DFT results

(101)-oriented alpha-cristobalite SiO₂ with a silanol number of 4.9 OH/nm2 (all single silanols), reaction O-SiH2Me* + O → O-SiH2(CH2)* + OH (hydrogen abstraction by a radical; following O-H* + SiH3Me → O-SiH2Me* + H2; the grafted Si is bonded to one O of the surface), simulation cell of area 1.63 nm² / RPBE//r2SCAN+rVV10 (remark: not checked against measurements) / overall reaction energy ΔE (isolated reactants → isolated products) -0.13 eV
bare RuAl(110), ordered monolayer of the phosphonic acid C2H7O3P (R-PO(OH)2 → RPO3H* + ½ H2, R = ethyl), 3.99 molecules per nm², 1 per cell / r2SCAN+rVV10 on rev-vdW-DF2 geometries (remark: this kind of calculation missed its lab check; r2SCAN+rVV10's magnetism here may be an artefact; such changes were mostly too negative) / ΔΦ -1.18 eV
Si-terminated C49-TiSi₂(021) with H in place of one Si atom in the top plane, axes a < c < b, H sits at the side of the vacancy, whose formation is included / RPBE on rescaled rev-vdW-DF2 geometries (remark: the same calculation in rev-vdW-DF2 missed its lab check on pure metals; the real surface would probably be partly covered by its own adatoms) / ΔE_sub for H replacing Si, gas-phase ½ H₂ and solid Si references 0.09 eV / segregation energy relative to the equivalent site 5.4 Å below the surface (negative if this site is favored) -1.40 eV
amorphous phase of In-Ga-Zn-O with 2:1:3 cation stoichiometry, O atom (neighbours Ga at 1.86 Å (which has 4 O), Zn at 1.96 Å (4 O), Zn at 2.05 Å (4 O), In at 2.26 Å (6 O)), pristine, quenched model 3 / r2SCAN ΔSCF (remark: not checked against measurements; a learned potential made the glass) / ΔBE(O 1s) relative to the O mean in the defect-free film 0.61 eV
cubic WN (tungsten mononitride) in Pm3̄m, cubic, V_N–O complex / RPBE on rescaled r2SCAN geometries (remark: not checked against measurements; the lowest interstitial has a host atom off its site, which may take a high barrier to reach; in the undisturbed crystal it would dissolve less, bind to vacancies much more strongly and perhaps move faster) / log10 of the vacancy concentration per host atom required to trap 50% of the O at 100 °C -42.8 / log10 of the vacancy concentration per host atom required to trap 50% of the O at 400 °C -23.6 / log10 of the vacancy concentration per host atom required to trap 50% of the O at 800 °C -14.7
indium zinc oxide (amorphous, 1 In per 3 Zn), O atom (bonded to 2 In and 2 Zn; 3.67 Å from the defect) at interstitial H (charge -1; as H on metal; nearest metals Zn at 1.7 Å, Zn at 1.8 Å, Zn at 2.4 Å, Zn at 3.0 Å and Zn at 3.3 Å) / DFT (r2SCAN) (remark: not checked against measurements; a learned potential made the glass; it may ionize in a larger cell; usually not the lowest form at this charge; without the cell's charged background, about 0.2 eV higher per unit of positive charge; with the core hole its sign may differ) / initial-state ΔBE(O 1s) vs. the O mean in the defect-free film -0.27 eV / ΔEB(O 1s, initial state) with respect to the same site in the defect-free cell -0.27 eV
amorphous In-Ga-Zn oxide (In:Ga:Zn = 4:1:1), In atom (with a share of the trapped electrons; neighbours O at 2.10, 2.17, 2.24 and 2.29 Å; nearest metal In at 2.92 Å; 1.67 Å from the defect) at an O vacancy with one H 4.1 Å away (charge -1; as H on metal; the missing O was bonded to 3 In and 1 Ga; the metals nearest to the vacant site are In at 1.6 Å, In at 1.7 Å, In at 2.5 Å, In at 3.3 Å and In at 3.4 Å) / DFT (r2SCAN) (remark: such values missed their lab check, which had only other elements; a learned potential made the glass; it may ionize in a larger cell; metals trap two of the electrons, and in HSE06 such forms are almost never as stable as charge +1; the sign means little, as η is near 1) / ¹¹⁵In nuclear quadrupole coupling constant (C_Q) 249 MHz / EFG asymmetry parameter η 0.95
baddeleyite (zirconium(IV) oxide), Sc replacing Zr (Sc_Zr) / r2SCAN with HSE06 band edges (remark: less sure for a partly filled d or f shell; the host's gap may be too narrow; this method missed its lab check) / (-1/+1) thermodynamic transition level above the valence band edge 0.88 eV / (-1/+1) thermodynamic transition level below the conduction band edge 4.33 eV
reactant complex of the gas-phase abstraction Sc(Me-amd)3 + OH → Sc(CH3NC(CH3)NCH2)(Me-amd)2 + H2O, doublet; Me-amd: N,N'-dimethylacetamidinate / r2SCAN-D4//ωB97X-D3(BJ) (remark: not checked against measurements) / enthalpy relative to the separated reactants at 298 K -160.5 kJ/mol
diffusion of the pair of substitutional Nb and a vacancy on Al sites in bulk L12 Al3Sc / DFT (PBEsol) (remark: not checked against measurements) / diffusion barrier 1.31 eV
aqueous cleavage of the Hf-N bond of Hf(NH2)3-NHHf(NH2)3 (a cluster model of a nitrogen-rich nitride of Hf) by F⁻, plus 3 explicit H2O, etchant conc. 1 M, route beginning with attachment of the incoming group to the metal / ωB97M-V/C-PCM//B3LYP-D4 (remark: this method missed its lab check; the change with temperature is unreliable; another path, with a much lower barrier, may be taken instead; the metal has fewer neighbors than in many solids, so may react far more easily than its film; the metal may hold too few waters; ωB97M-V's barriers on metals are below measured ones; forms with a further bridge, which can be much lower, were left out) / per-bond log10 TST rate (rate in s⁻¹) for 1 M etchant at T = 80 °C 2.7
gaseous WF6(thf)⁻, doublet, in loosely held pieces, anion of: hexafluoro(tetrahydrofuran)tungsten / ωB97X-D3(BJ) / shortest W–F distance 1.884 Å / W–O distance 5.454 Å
bixbyite yttrium sesquioxide, pair made of Al replacing Y and Hf replacing Y (Al_Y–Hf_Y), minimum-energy configuration at every charge state / DD-r2SCAN (remark: the supercell may bias an open shell's anisotropy; unreliable, as a carrier is only weakly bound; not checked against measurements) / (dE_f/dε_∥)_min over orientations, (001) biaxial strain, tension positive, q = 0 127 meV/% / biaxial strain coefficient of the defect formation energy ((001) plane, tensile positive), highest value over all orientations, charge state 0 154 meV/% / strain derivative of the defect formation energy for uniaxial stress along [110] (tensile strain positive), charge state 0, minimum over defect orientations -16 meV/% / strain derivative of the defect formation energy for uniaxial stress along [110] (tensile strain positive), charge state 0, maximum over defect orientations 119 meV/%
polar orthorhombic (Pca21) Hf0.75Zr0.25O2 with Mg on 6.25% of the cation sites and compensating vacancies on 3.12% of the O sites, stress-free, one quasi-random Hf23Zr7Mg2O62 cell / DFT (PBEsol) (remark: not checked against measurements) / bulk modulus (Voigt–Reuss–Hill average) 206 GPa / Hill-averaged shear modulus 97 GPa
amorphous In-Ga-Zn oxide (In:Ga:Zn = 10:1:1), O atom (bonded to 4 In at 2.12 to 2.23 Å), defect-free, quenched sample 5 / DFT (r2SCAN) (remark: such values missed their lab check; a learned potential made the glass; the sign means little, as η is near 1) / ¹⁷O quadrupole coupling C_Q (eQV_zz/h) -1.91 MHz / EFG asymmetry parameter η 0.95
monoclinic HfO2 in P21/c, La on Hf's site next to Nb on Hf's site, charge -1, spin 1/2, about C1 symmetry, nucleus: Nb with 7 O at 1.97 to 2.27 Å, part of the defect and with the most spin / r2SCAN on HSE06 geometries (remark: transition-metal guests' couplings missed their lab check; much of the isotropic part may be the PAW potential's error; the PAW potential put a test molecule's isotropic part far off; the orbital term is left out, and may be large; in a test radical the isotropic part was over 25% off the all-electron value) / A_iso(⁹³Nb) -273 MHz
pristine Cu₂O(111), C atom (in C11H19O2; bonded to H and 2 C) of reacted 2,2,6,6-tetramethyl-3,5-heptanedione (enol) (split into C11H19O2 (on Cu) and H (on O)), adsorbed at a surface density of 0.81 × 10¹⁴ per cm² / HSE06 ΔSCF on r2SCAN+rVV10 geometries (remark: its lab check passed, but had no case like this; another termination may be more stable; the surface is metastable, as it has a lower form; includes a rearrangement of the slab; other products may be lower; less sure, as electrons probably drifted into a level that the hole pulls down) / C 1s BE (vs. E_vac of the adsorbate-free surface, one-point calibration to experiment) 289.26 eV
β-Ga2O3 in C2/m, Zr on Ga's site next to interstitial O, in its lowest form at each charge / DFT (r2SCAN) (remark: not checked against measurements) / V_rel (q = -1, EF = VBM) 19.3 Å³ / relaxation volume ΔV_rel of the -1 charge state, Fermi energy at the conduction band edge 12.0 Å³ / ∂E^f/∂ε_biax, (001) plane, tensile ε > 0, q = -1, EF = VBM -314 meV/% / strain derivative of the defect formation energy under uniaxial tension along [100], charge state -1, Fermi level at the VBM -57 meV/%
the reaction SiH3CH3* → SiH2CH3* + H* on Si-terminated tetragonal MoSi2(112) precovered with 1.8 C6H6 per nm², 1.65 nm² cell / harmonic transition-state theory on rev-vdW-DF2 (remark: this method missed its lab check on clean surfaces' barriers) / log10(k1/s⁻¹), forward step, T = 200 °C 6.1 / log10(k1/s⁻¹), forward step, T = 300 °C 7.1 / log10(k1/s⁻¹), forward step, T = 400 °C 7.7
gallium zinc oxide (amorphous, 5 Ga per 1 Zn), O atom (bonded to 3 Ga at 1.83 to 1.95 Å) (the highest in coupling of 3 such), pristine, quenched model 4 / HSE06 on r2SCAN geometries (remark: such values missed their lab check; a learned potential made the glass) / ¹⁷O quadrupole coupling C_Q (eQV_zz/h) 5.59 MHz
metal–insulator–metal stack of o-Hf₀.₅Zr₀.₅O₂ and two W(001) contacts, enriched in oxygen by 6.0 atoms per nm², O atom (bonded to 2 W at 2.19 to 2.20 Å and 2 Hf at 2.23 to 2.25 Å; 2.6 Å from the defect's centre; 1.6 Å into the orthorhombic Hf0.5Zr0.5O2 from the electrode's outer plane that the polarization points away from) at an O vacancy (1.4 Å outside the electrode's outer plane that the polarization points away from) in a stack / r2SCAN ΔSCF (remark: atoms' shifts narrowly missed their lab check; one small model of the interface; the stack has a lower, rebuilt form; atoms move off their sites; the defect has rebonded away from its first site) / O 1s core-level shift relative to the same atom in the defect-free structure 0.72 eV
clean (0001) face of α-Al₂O₃, one impact of a neutral 25 eV Ar atom, incident along the normal, aimed at a point 0.1 Å from the highest Al atom, on a line that passes 0.10 Å from Al at the top and 1.61 Å from O 0.1 Å below the top, slab at 0 K, depths below the host's highest atom, negative above it / r2SCAN molecular dynamics (remark: one trajectory, not a mean) / projectile kinetic energy at 1.2 fs 25.03 eV / projectile kinetic energy at 7.1 fs 25.08 eV / projectile kinetic energy at 13 fs 25.08 eV / projectile kinetic energy at 18.9 fs 23.49 eV / projectile kinetic energy at 26.3 fs 5.39 eV / projectile kinetic energy at 65.4 fs 1.27 eV
cubic C (carbon) in Fd3̄m, cubic, substitutional Zn atom (Zn_C), net charge -2 e / PBEsol (partly with r2SCAN force constants) + T-matrix (remark: not checked against measurements; from a small supercell, whose images affect the defect strongly) / frequency of the lowest phonon-scattering resonance, sharp or broad, determined from scattering phase shifts 7.9 THz
FE KNbO₃ (tetragonal, P4mm, (001) orientation) between the Ru-terminated faces of two RuAl(001) electrodes shorted together, 16 cation layers, NbO₂ below, KO above, CsCl-type RuAl lattice-matched to the film, abrupt interfaces, monodomain, polarization oriented toward the top interface, numbering from the bottom interface (P points away from it) / r2SCAN+rVV10 (remark: not checked against measurements; the electrode is strained by up to 5.8%) / average cation Bader charge in cation layer 7 2.86 e / average cation Bader charge in cation layer 8 0.83 e / average cation Bader charge in cation layer 9 2.86 e / average cation Bader charge in cation layer 10 0.83 e / average cation Bader charge in cation layer 11 2.86 e / average cation Bader charge in cation layer 12 0.83 e